When interstitial O2 in a-InGaZnO with In:Ga:Zn = 1:3:6 (at a site beside a void where it rests at charge 0 as a triplet O2 molecule, with O bonded to no metal, and O bonded to no metal) is calculated with DD-PBE0 (remark: a learned potential made the glass; not checked against measurements, and a related check on crystals missed; one site in one model), the (-2/0) defect level below the bottom of the conduction band is 0.94 eV, the (-1/0) defect level below the bottom of the conduction band is 0.84 eV and the (-2/-1) defect level below the bottom of the conduction band is 1.04 eV.

When B on Si's site next to a vacancy of O in alpha-quartz SiO2 (P3221) (net spin 0 μB at charge +1 and 1 μB at charge 0, in a metastable form at charge 0) is calculated with HISS (remark: such values missed their lab check), the reorganisation energy λ for q = +1, starting at the q = 0 equilibrium geometry is 3.19 eV.

When the reaction NH3(g) → NH2* + H* (dissociative adsorption) at neighbouring atoms of two dimers in one row (bare Si and bare Si) on clean Si(001)-2×1 (2.36 nm² cell) is calculated with HSE06-D3(BJ)//r²SCAN+rVV10 (remark: r2SCAN+rVV10 missed its lab check on barriers; the path was followed in a higher electronic state), the Ea (relative to the adsorbed state) is 1.22 eV, the ETS relative to separated reactants is -0.43 eV and the reverse activation energy is 1.60 eV.

We ran r2SCAN on Nb (Im-3m) (in tension along [110], other stresses relaxed) (remark: the structure may change to another form before the highest stress; past the first instability in r2SCAN) and found that its length of the most stretched Nb–Nb bond at 45% tensile strain is 3.713 Å.

We ran r²SCAN+rVV10 on the 4-cation-layer rutile (P42/mnm) TiO2(110) slab in vacuum (2×1 cell, with 2 HF taken up on each face per 38 Å² cell) (remark: not checked against measurements; sensitive to the arrangement of H) and found that its magnitude of the vacuum potential step across the slab is 0.00 eV and its ionisation energy change ΔIE from the bare film (bulk band-edge reference, two-face average) is -0.28 eV.

When an In atom (bonded to 5 O; 3.93 Å from the defect) at an O vacancy (charge +2; the missing O was bonded to 2 In and 1 Zn; nearest metals Zn at 2.0 Å, In at 2.5 Å, In at 2.6 Å, Zn at 2.8 Å and Zn at 3.0 Å) in amorphous InGaZnO4 (cooled at 270 K/ps) is calculated with r2SCAN (remark: such values missed their lab check, which had only other elements; a learned potential made the glass; includes a lasting rearrangement of the glass), the QCC C_Q for In-115 is -206 MHz and the quadrupole asymmetry parameter η is 0.85.

We ran one-shot HSE06 on r²SCAN+rVV10 orbitals and geometries on an unsupported 6-cation-layer (001) slab cleaved from ferroelectric o-HfO2 (Pca21) (polar axis c, 1×2 cell, with 2 × (OH⁻ added on the positive face and H⁺ added on the negative face), doped with 1 Ce for Hf per 52 Å² cell, dopants in the outermost cation layer at the polarization's negative face) (remark: not checked against measurements; sensitive to the arrangement of H; the k-mesh can miss a band edge) and found that its IE (positive polar face) is 7.59 eV, its ionisation potential at the negatively polarised face is 7.05 eV, its Eea (positively polarised face) is 2.91 eV, its EA (negative polar face) is 2.37 eV and its calculated band gap Eg (counting any surface states) is 4.68 eV.

We ran HSE06 (relaxed in HSE06) + transition-state theory with r²SCAN prefactors on H_i in a-In2O3 (180-atom sample no. 1) (remark: a learned potential made the glass; the activation energy is too high, to judge by measurements) and found that its base-10 logarithm of the defect diffusivity in cm²/s at 100 °C in the +1 charge state is -16.4, its base-10 logarithm of the defect diffusivity in cm²/s at 200 °C in the +1 charge state is -13.4, its base-10 logarithm of the defect diffusivity in cm²/s at 300 °C in the +1 charge state is -11.4 and its base-10 logarithm of the defect diffusivity in cm²/s at 400 °C in the +1 charge state is -10.1.

We ran PBEsol on Al-doped polar orthorhombic HfO2 (Pca2₁) with Al on 6.25% of cation sites and charge-compensating vacancies on 1.56% of O sites ((111) film at 0% biaxial strain, one quasi-random Hf30Al2O63 cell, uniform polarization reversal with oxygen crossing the cation planes, through Pbcm) (remark: the same calculation in r2SCAN+rVV10 missed its lab check; real films switch at far lower fields) and found that its forward intrinsic coercive field (maximum-slope estimate from the switching path) is 18.9 MV/cm and its ideal coercive field from the steepest point of the switching energy profile, backward is 17.3 MV/cm.

We ran RPBE//r²SCAN+rVV10 on the reaction Al* + 3 F* + SiBr4(g) → Al vacancy + AlF2Br(g) + SiFBr3(g) at a top Al atom (originally bonded to 2 O and 2 F) on amorphous Al2O3 with 7.2 F per nm² (1.11 nm² cell) (remark: r2SCAN+rVV10 missed its lab check on which materials etch; one patch of a glass that a learned potential made; the surface is metastable, as it has a lower form) and found that its ΔE_overall per atom removed is 1.49 eV.

When a vacuum-separated ZrO2 (100) slab containing 5 cation planes and constructed from the nonpolar orthorhombic structure (space group Pbcn) (indexed on a 5.0 × 5.6 × 5.2 Å cell, bare) is calculated with HSE06 on r²SCAN+rVV10 geometries (remark: not checked against measurements; the Pbcn crystal isn't quite a minimum; it may have no barrier to the lower form; only metastable; the k-mesh can miss a band edge), the electron affinity E_vac − EC (bulk EC, avg. of both faces) is 2.42 eV.

We ran r²SCAN+rVV10 on single Ti adatom on a free-standing pristine GaS monolayer (remark: this method missed its lab check; a lower state that displaces an atom of the sheet isn't counted) and found that its binding energy at the global-minimum site with respect to the free atom, positive if bound is 2.00 eV and its adsorption energy at the most stable site relative to bulk Ti, negative if more stable than the bulk is 2.87 eV.

When Ce substituting for Ge in rutile GeO2 (P42/mnm, tetragonal) is calculated with r²SCAN with HSE06 band edges (remark: not checked against measurements), the most positive stable charge state is 1 e and the q_min (lowest stable charge state) is 0.00 e.

When interstitial N in wurtzite ZnO (P63mc) (net spin 2 μB at charge +1 and 1 μB at charge 0) is calculated with HSE06 (remark: from an extrapolated curve; such barriers missed their lab check, and real ones can be far lower), the Marcus activation energy for electron capture by the defect in charge state +1 is 0.08 eV and the Marcus activation energy for hole capture by the defect in charge state 0 is 0.15 eV.

We ran r²SCAN+rVV10//rev-vdW-DF2 on the decomposition of surface-bound CH3C(CH)CH3 to surface-bound CH3C(C)CH3 and hydrogen adatom on Ru(0001) (remark: the same calculation in rev-vdW-DF2 missed its lab check) and found that its intrinsic activation energy of the surface step, from the adsorbed reactant is 0.11 eV.

When rhodium silicide (Pnma) (stoichiometric crystal) is calculated with RPBE + transition-state theory with r²SCAN vibrations (remark: the same calculation in r2SCAN missed its lab check on diffusion in compounds; a lower path may exist), the local Arrhenius slope −kB ∂ln D/∂(1/T) at 300 °C for net-transport, non-tracer D of whole formula units along b is 3.88 eV, the log10 of the mass-transport (not tracer) diffusion coefficient of whole formula units in cm²/s at 100 °C along the b axis is -51.7, the log10 of the mass-transport (not tracer) diffusion coefficient of whole formula units in cm²/s at 300 °C along the b axis is -33.4 and the log10 of the mass-transport (not tracer) diffusion coefficient of whole formula units in cm²/s at 400 °C along the b axis is -28.3.

We ran HSE06 on r²SCAN+rVV10 geometries on Sn-doped orthorhombic Pbcn HfO2 with 3.12% of cation sites doped (stress-free, one quasi-random Hf31SnO64 cell) (remark: not checked against measurements) and found that its top of the occupied states relative to that of the polar Pca2_1 phase, anion-aligned is -0.39 eV and its E_CBM − E_CBM(polar Pca21 phase), aligned at the anions is 0.11 eV.

We ran r²SCAN+rVV10 on W(NtBu)2(NMe2)2 adsorbed on a free monolayer of h-BN (coverage 0.74 per nm², intact) and found that its closest nonbonded contact between adsorbate H and surface B is 2.72 Å.

When an In atom (bonded to 5 O; 2.74 Å from the defect) at interstitial H (charge +1; as a hydroxyl; nearest metals In at 2.6 Å, Ga at 2.6 Å, In at 2.7 Å, Ga at 2.8 Å and In at 2.8 Å) in amorphous phase of In-Ga-Zn-O with 2:1:1 cation stoichiometry is calculated with LAK on r²SCAN geometries (remark: such values missed their lab check, which had only other elements; a learned potential made the glass; the sign means little, as η is near 1), the QCC C_Q for In-115 is -223 MHz.

We ran rev-vdW-DF2 on r²SCAN+rVV10 geometries on the reaction Si-CH3 + HF → Si-F + CH4 of one molecule with one Si-CH3 bond in amorphous SiC:H dielectric whose H atomic fraction is 42% (represented by Si40C44H60) (mean over 3 typical bonds) (remark: the same calculation in r2SCAN+rVV10 missed its lab check on reaction energies; the glass is a bond-switching model) and found that its net reaction energy (zero at infinitely separated molecule and glass, byproduct evolved as free gas, exothermic negative) is -1.57 eV.

When Cr on Al's site in zinc-blende AlAs (F-43m) is calculated with DD-RSH-CAM (remark: this method missed its lab check on levels), the zero-phonon line (ZPL) for electron capture at q = 0 is 1.37 eV, the E_rel (e⁻ capture at q = 0) is 0.21 eV, the average vibrational quantum for electron capture by a centre of charge 0 is 36 meV, the Huang–Rhys factor (lower bound) for electron capture in the 0 charge state is 5.9, the classical CC-diagram barrier to nonradiative electron trapping by a defect of charge 0 is 1.62 eV and the vertical emission energy for radiative electron capture by the 0 state is 1.16 eV.

When TaH* → Ta* + H* on Si-terminated TaSi2(10-12) is calculated with harmonic transition-state theory on RPBE//rev-vdW-DF2 (remark: the surface itself rearranges), the log10(kf/s⁻¹) at 200 °C is 9.7, the log10(kf/s⁻¹) at 300 °C is 10.3 and the log10(kf/s⁻¹) at 400 °C is 10.7.

We ran harmonic transition-state theory on RPBE//rev-vdW-DF2 on the decomposition of surface-bound CH3C(CH3)OH to surface-bound CH3C(CH3)O and hydrogen adatom on Cu(111) and found that its log10(kf/s⁻¹) at 200 °C is 13.0, its log10(kf/s⁻¹) at 300 °C is 13.1, its log10(kf/s⁻¹) at 400 °C is 13.1 and its log10 of the reverse reaction rate per site in s⁻¹ at unit coverages and 300 °C is 2.9.

When a substitutional W impurity at the C site (W_C) in 3C-silicon carbide (charge +4, W relaxed off the site, like an interstitial beside a vacancy, no free-carrier scattering, 1e20 defects/cm³, 300 K, relaxation-time approximation) is calculated with HSE06 (partly with r²SCAN force constants) + T-matrix and Boltzmann transport (remark: the same calculation in r2SCAN missed its lab check on dopants that give free carriers; the defect's scattering is probably a little low; may not be converged in the phonon mesh), the 50% accumulation frequency of the lattice thermal conductivity is 1.9 THz and the Λph at 50% cumulative κph is 990 nm.